First-principles data

amorphous oxide of Ga and Zn in the atomic ratio 5:1, O atom (neighbours Ga at 1.85 Å (which has 4 O), Ga at 1.87 Å (4 O), Ga at 2.03 Å (4 O); 2.97 Å from the defect) at an O vacancy (charge +2; the missing O was bonded to 3 Ga and 1 Zn; nearest metals Ga at 1.9 Å, Zn at 2.4 Å, Ga at 2.4 Å, Ga at 2.5 Å and Ga at 3.2 Å) / r²SCAN with half a core hole (remark: such values missed their lab check; a learned potential made the glass) / shift in the O K-edge absorption threshold with respect to the same atom without the defect 0.32 eV / shift in the center of gravity of the O K-edge absorption relative to the same atom without the defect 0.62 eV
amorphous oxide of In and Ga in the atomic ratio 1:2, O atom (neighbours Ga at 1.87 Å (which has 4 O), Ga at 1.89 Å (4 O), Ga at 1.93 Å (4 O); 1.67 Å from the defect) at an O vacancy (charge +2; the missing O was bonded to 1 In and 2 Ga; nearest metals Ga at 2.0 Å, Ga at 2.1 Å, In at 2.2 Å, Ga at 3.3 Å and Ga at 3.5 Å) / r²SCAN with half a core hole (remark: such values missed their lab check; a learned potential made the glass) / shift in the O K-edge absorption threshold with respect to the same atom without the defect 0.30 eV / shift in the center of gravity of the O K-edge absorption relative to the same atom without the defect -0.33 eV
amorphous oxide of In and Ga in the atomic ratio 2:1, O atom (neighbours Ga at 2.00 Å (which has 5 O), In at 2.03 Å (5 O), In at 2.22 Å (6 O); 2.71 Å from the defect) at an O vacancy (charge 0; the missing O was bonded to 2 In and 1 Ga; nearest metals In at 1.7 Å, Ga at 1.9 Å, In at 2.4 Å, In at 3.4 Å and In at 3.4 Å) / r²SCAN with a full core hole (remark: such values missed their lab check; a learned potential made the glass; it may ionize in a larger cell) / shift in the O K-edge absorption threshold with respect to the same atom without the defect -0.53 eV / shift in the center of gravity of the O K-edge absorption relative to the same atom without the defect -0.08 eV
non-crystalline In–Ga–Zn oxide with [In]:[Ga]:[Zn] = 1:1:2, O atom (of a hydroxyl; neighbours Zn at 1.90 Å (which has 4 O), Zn at 2.06 Å (4 O), In at 2.32 Å (6 O); H at 1.008 Å; 1.01 Å from the defect) at interstitial H (charge +1; as a hydroxyl; nearest metals Zn at 2.4 Å, Zn at 2.6 Å, Zn at 2.8 Å, Ga at 2.9 Å and In at 3.0 Å) / LAK with a full core hole on r²SCAN geometries (remark: such values missed their lab check; a learned potential made the glass; includes a lasting rearrangement of the glass) / shift in the O K-edge absorption threshold with respect to the same atom without the defect 2.33 eV / shift in the center of gravity of the O K-edge absorption relative to the same atom without the defect 1.08 eV
low-density amorphous structure of InGaZnO4 at 5.53 grams per cubic centimetre, O atom (of those within 4 Å) whose 1s level changes most at an O vacancy (charge +2) / LAK with a full core hole on r²SCAN geometries (remark: such values missed their lab check; a learned potential made the glass; some sites include a lasting rearrangement of the glass) / site-averaged O K-edge onset shift ΔE_onset (33 sites, relative to the same atom in the defect-free cell) -0.22 eV / O K-edge XANES onset shift vs. the same atom without the defect (min of 33 sites) -1.31 eV / defect-induced shift of the O K-edge XAS onset for the same atom (highest of 33 sites) 0.67 eV / 1σ width of the distribution of O K-edge absorption onset shifts over 33 sites 0.52 eV / site-averaged O K-edge onset shift ΔE_onset for O bonded to 1 Ga and 3 Zn (3 sites, relative to the same atom in the defect-free cell) 0.05 eV / site-averaged O K-edge onset shift ΔE_onset for O bonded to 2 In and 1 Ga (5 sites, relative to the same atom in the defect-free cell) -0.31 eV
non-crystalline In–Ga–Zn oxide with [In]:[Ga]:[Zn] = 2:3:1, O atom (of a hydroxyl; neighbours Ga at 1.85 Å (which has 4 O), In at 2.21 Å (6 O); H at 1.000 Å; 1.0 Å from the defect) at interstitial H (charge +1; as a hydroxyl; nearest metals Ga at 2.4 Å, In at 2.6 Å, In at 2.9 Å, Zn at 3.0 Å and Ga at 3.1 Å) / LAK with a full core hole on r²SCAN geometries (remark: such values missed their lab check; a learned potential made the glass; includes a lasting rearrangement of the glass) / shift in the O K-edge absorption threshold with respect to the same atom without the defect 2.43 eV / shift in the center of gravity of the O K-edge absorption relative to the same atom without the defect 1.65 eV
amorphous oxide of Ga and Zn in the atomic ratio 1:5, O atom (neighbours Zn at 1.90 Å (which has 3 O), Zn at 1.92 Å (3 O), Zn at 1.97 Å (4 O), Zn at 2.08 Å (4 O); 2.61 Å from the defect) at an O vacancy (charge +2; the missing O was bonded to 1 Ga and 3 Zn; nearest metals Zn at 2.3 Å, Zn at 2.4 Å, Ga at 2.7 Å, Zn at 2.7 Å and Zn at 3.2 Å) / r²SCAN with half a core hole (remark: such values missed their lab check; a learned potential made the glass) / shift in the O K-edge absorption threshold with respect to the same atom without the defect 0.16 eV / shift in the center of gravity of the O K-edge absorption relative to the same atom without the defect -0.23 eV
non-crystalline In–Ga–Zn oxide with [In]:[Ga]:[Zn] = 1:4:1, O atom (of a hydroxyl; neighbours Ga at 1.84 Å (which has 5 O), Zn at 1.93 Å (4 O); H at 0.993 Å; 0.99 Å from the defect) at interstitial H (charge +1; as a hydroxyl; nearest metals Zn at 2.5 Å, Ga at 2.5 Å, Ga at 2.6 Å, Zn at 2.6 Å and Ga at 2.7 Å) / r²SCAN with half a core hole (remark: such values missed their lab check; a learned potential made the glass) / shift in the O K-edge absorption threshold with respect to the same atom without the defect 1.87 eV / shift in the center of gravity of the O K-edge absorption relative to the same atom without the defect 1.86 eV
amorphous oxide of Ga and Zn in the atomic ratio 1:2, O atom (neighbours Zn at 1.95 Å (which has 3 O), Zn at 1.99 Å (4 O), Ga at 2.06 Å (5 O), Zn at 2.11 Å (5 O); 2.63 Å from the defect) at an O vacancy (charge +2; the missing O was bonded to 4 Zn; nearest metals Zn at 2.2 Å, Zn at 2.6 Å, Zn at 2.8 Å, Ga at 3.1 Å and Zn at 3.3 Å) / r²SCAN with a full core hole (remark: such values missed their lab check; a learned potential made the glass; includes a lasting rearrangement of the glass) / shift in the O K-edge absorption threshold with respect to the same atom without the defect -0.28 eV / shift in the center of gravity of the O K-edge absorption relative to the same atom without the defect -0.23 eV
non-crystalline In–Ga–Zn oxide with [In]:[Ga]:[Zn] = 2:1:3, O atom (neighbours Ga at 1.85 Å (which has 4 O), In at 2.03 Å (4 O), In at 2.18 Å (5 O); 2.21 Å from the defect) at an O vacancy (charge +2; the missing O was bonded to 3 In and 1 Ga; nearest metals In at 2.2 Å, In at 2.3 Å, In at 2.5 Å, Ga at 2.6 Å and Ga at 3.1 Å) / r²SCAN with a full core hole (remark: such values missed their lab check; a learned potential made the glass) / shift in the O K-edge absorption threshold with respect to the same atom without the defect 0.19 eV / shift in the center of gravity of the O K-edge absorption relative to the same atom without the defect -0.04 eV
non-crystalline In–Ga–Zn oxide with [In]:[Ga]:[Zn] = 2:1:1, O atom (neighbours Ga at 1.83 Å (which has 4 O), Zn at 1.94 Å (4 O), In at 2.11 Å (5 O); 3.02 Å from the defect) at an O vacancy (charge +2; the missing O was bonded to 1 In, 2 Ga and 1 Zn; nearest metals Ga at 2.1 Å, Ga at 2.3 Å, In at 2.7 Å, Ga at 3.0 Å and Zn at 3.0 Å) / LAK with a full core hole on r²SCAN geometries (remark: such values missed their lab check; a learned potential made the glass; includes a lasting rearrangement of the glass) / shift in the O K-edge absorption threshold with respect to the same atom without the defect -0.09 eV / shift in the center of gravity of the O K-edge absorption relative to the same atom without the defect -0.01 eV
amorphous oxide of In and Zn in the atomic ratio 1:5, O atom (neighbours Zn at 1.89 Å (which has 3 O), Zn at 1.98 Å (4 O), Zn at 2.13 Å (4 O), Zn at 2.15 Å (4 O); 1.61 Å from the defect) at an O vacancy (charge +2; the missing O was bonded to 4 Zn; nearest metals Zn at 1.9 Å, Zn at 1.9 Å, Zn at 2.1 Å, Zn at 2.3 Å and Zn at 3.4 Å) / r²SCAN with half a core hole (remark: such values missed their lab check; a learned potential made the glass; includes a lasting rearrangement of the glass) / shift in the O K-edge absorption threshold with respect to the same atom without the defect 0.15 eV / shift in the center of gravity of the O K-edge absorption relative to the same atom without the defect -0.31 eV
non-crystalline In–Ga–Zn oxide with [In]:[Ga]:[Zn] = 3:1:1, O atom (neighbours Zn at 1.91 Å (which has 4 O), Zn at 1.97 Å (3 O), In at 2.04 Å (4 O); 2.39 Å from the defect) at an O vacancy (charge 0; the missing O was bonded to 2 In and 2 Zn; nearest metals Zn at 1.6 Å, Zn at 1.8 Å, In at 1.8 Å, In at 2.5 Å and Zn at 3.7 Å) / LAK with a full core hole on r²SCAN geometries (remark: such values missed their lab check; a learned potential made the glass) / shift in the O K-edge absorption threshold with respect to the same atom without the defect -0.36 eV / shift in the center of gravity of the O K-edge absorption relative to the same atom without the defect 0.10 eV
non-crystalline In–Ga–Zn oxide with [In]:[Ga]:[Zn] = 10:1:1, O atom (neighbours Zn at 1.86 Å (which has 4 O), In at 2.08 Å (6 O), In at 2.14 Å (4 O); 2.7 Å from the defect) at an O vacancy (charge 0; the missing O was bonded to 2 In, 1 Ga and 1 Zn; nearest metals In at 1.4 Å, Ga at 1.7 Å, In at 2.5 Å, Zn at 2.6 Å and In at 3.5 Å) / LAK with a full core hole on r²SCAN geometries (remark: such values missed their lab check; a learned potential made the glass) / shift in the O K-edge absorption threshold with respect to the same atom without the defect -0.24 eV / shift in the center of gravity of the O K-edge absorption relative to the same atom without the defect 0.34 eV
amorphous In-Ga-Zn oxide (In:Ga:Zn = 3:1:2), O atom (neighbours In at 2.08 Å (which has 5 O), In at 2.11 Å (4 O), In at 2.15 Å (5 O); 2.4 Å from the defect) at an O vacancy (charge 0; the missing O was bonded to 4 In; nearest metals In at 1.7 Å, In at 2.1 Å, In at 2.2 Å, In at 2.4 Å and Ga at 3.4 Å) / LAK with a full core hole on r²SCAN geometries (remark: such values missed their lab check; a learned potential made the glass; includes a lasting rearrangement of the glass) / shift in the O K-edge absorption threshold with respect to the same atom without the defect -1.42 eV / shift in the center of gravity of the O K-edge absorption relative to the same atom without the defect 0.00 eV
non-crystalline In–Ga–Zn oxide with [In]:[Ga]:[Zn] = 5:1:6, O atom (neighbours In at 2.06 Å (which has 6 O), In at 2.08 Å (5 O), In at 2.14 Å (6 O); 3.62 Å from the defect) at an O vacancy (charge 0; the missing O was bonded to 4 Zn; nearest metals Zn at 1.5 Å, Zn at 1.6 Å, Zn at 1.7 Å, Zn at 2.9 Å and Zn at 3.2 Å) / r²SCAN with a full core hole (remark: such values missed their lab check; a learned potential made the glass) / shift in the O K-edge absorption threshold with respect to the same atom without the defect -0.41 eV / shift in the center of gravity of the O K-edge absorption relative to the same atom without the defect 0.13 eV
amorphous oxide of In and Zn in the atomic ratio 2:1, O atom (of a hydroxyl; neighbours In at 2.22 Å (which has 6 O), In at 2.25 Å (6 O), In at 2.37 Å (6 O); H at 0.983 Å; 0.98 Å from the defect) at interstitial H (charge +1; as a hydroxyl; nearest metals In at 2.7 Å, In at 2.8 Å, Zn at 2.8 Å, In at 2.9 Å and In at 3.1 Å) / r²SCAN with a full core hole (remark: such values missed their lab check; a learned potential made the glass) / shift in the O K-edge absorption threshold with respect to the same atom without the defect 1.78 eV / shift in the center of gravity of the O K-edge absorption relative to the same atom without the defect 0.74 eV
amorphous oxide of In and Zn in the atomic ratio 1:2, O atom (of a hydroxyl; neighbours Zn at 2.05 Å (which has 4 O), Zn at 2.12 Å (4 O), In at 2.25 Å (6 O); H at 0.971 Å; 0.97 Å from the defect) at interstitial H (charge +1; as a hydroxyl; nearest metals Zn at 2.4 Å, Zn at 2.5 Å, In at 2.7 Å, In at 2.7 Å and Zn at 3.0 Å) / r²SCAN with half a core hole (remark: such values missed their lab check; a learned potential made the glass) / shift in the O K-edge absorption threshold with respect to the same atom without the defect 2.59 eV / shift in the center of gravity of the O K-edge absorption relative to the same atom without the defect 1.29 eV
non-crystalline In–Ga–Zn oxide with [In]:[Ga]:[Zn] = 3:2:1, O atom (neighbours Ga at 1.82 Å (which has 4 O), In at 2.11 Å (5 O), In at 2.12 Å (6 O); 2.75 Å from the defect) at an O vacancy (charge +2; the missing O was bonded to 1 In and 2 Ga; nearest metals In at 2.2 Å, Ga at 2.4 Å, Ga at 3.2 Å, In at 3.7 Å and Ga at 3.8 Å) / r²SCAN with a full core hole (remark: such values missed their lab check; a learned potential made the glass) / shift in the O K-edge absorption threshold with respect to the same atom without the defect 0.22 eV / shift in the center of gravity of the O K-edge absorption relative to the same atom without the defect -0.12 eV
amorphous oxide of In and Zn in the atomic ratio 5:1, O atom (neighbours In at 2.05 Å (which has 4 O), In at 2.07 Å (5 O), In at 2.11 Å (5 O); 2.75 Å from the defect) at an O vacancy (charge 0; the missing O was bonded to 3 In; nearest metals In at 1.9 Å, In at 2.5 Å, In at 2.5 Å, In at 3.1 Å and In at 3.3 Å) / LAK with a full core hole on r²SCAN geometries (remark: such values missed their lab check; a learned potential made the glass; it may ionize in a larger cell) / shift in the O K-edge absorption threshold with respect to the same atom without the defect -0.32 eV / shift in the center of gravity of the O K-edge absorption relative to the same atom without the defect 0.00 eV
Ga2O3 in the amorphous phase, O atom (neighbours Ga at 1.83 Å (which has 4 O), Ga at 2.01 Å (5 O), Ga at 2.10 Å (5 O); 2.22 Å from the defect) at an O vacancy (charge +2; the missing O was bonded to 3 Ga; nearest metals Ga at 1.8 Å, Ga at 2.5 Å, Ga at 2.5 Å, Ga at 2.5 Å and Ga at 3.1 Å) / LAK with a full core hole on r²SCAN geometries (remark: such values missed their lab check; a learned potential made the glass; includes a lasting rearrangement of the glass) / shift in the O K-edge absorption threshold with respect to the same atom without the defect -0.29 eV / shift in the center of gravity of the O K-edge absorption relative to the same atom without the defect -0.56 eV
amorphous oxide of Ga and Zn in the atomic ratio 1:1, O atom (neighbours Ga at 1.85 Å (which has 4 O), Ga at 1.86 Å (5 O), Zn at 2.00 Å (4 O); 1.65 Å from the defect) at an O vacancy (charge +2; the missing O was bonded to 2 Ga and 1 Zn; nearest metals Zn at 1.8 Å, Ga at 2.0 Å, Ga at 2.4 Å, Ga at 3.0 Å and Zn at 3.2 Å) / r²SCAN with a full core hole (remark: such values missed their lab check; a learned potential made the glass) / shift in the O K-edge absorption threshold with respect to the same atom without the defect 0.14 eV / shift in the center of gravity of the O K-edge absorption relative to the same atom without the defect 0.08 eV
non-crystalline In–Ga–Zn oxide with [In]:[Ga]:[Zn] = 2:2:1, O atom (of a hydroxyl; neighbours In at 2.16 Å (which has 5 O), In at 2.24 Å (6 O), In at 2.30 Å (6 O); H at 1.020 Å; 1.02 Å from the defect) at interstitial H (charge +1; as a hydroxyl; nearest metals In at 2.3 Å, In at 2.6 Å, In at 2.7 Å, In at 2.7 Å and Ga at 3.0 Å) / r²SCAN with a full core hole (remark: such values missed their lab check; a learned potential made the glass; includes a lasting rearrangement of the glass) / shift in the O K-edge absorption threshold with respect to the same atom without the defect 2.12 eV / shift in the center of gravity of the O K-edge absorption relative to the same atom without the defect 1.34 eV
amorphous oxide of In and Ga in the atomic ratio 1:1, O atom (of a hydroxyl; neighbours Ga at 1.90 Å (which has 5 O), In at 2.08 Å (5 O); H at 0.966 Å; 0.97 Å from the defect) at interstitial H (charge +1; as a hydroxyl; nearest metals In at 2.5 Å, Ga at 2.5 Å, Ga at 2.7 Å, Ga at 3.1 Å and Ga at 3.1 Å) / LAK with a full core hole on r²SCAN geometries (remark: such values missed their lab check; a learned potential made the glass; includes a lasting rearrangement of the glass) / shift in the O K-edge absorption threshold with respect to the same atom without the defect 1.76 eV / shift in the center of gravity of the O K-edge absorption relative to the same atom without the defect 0.91 eV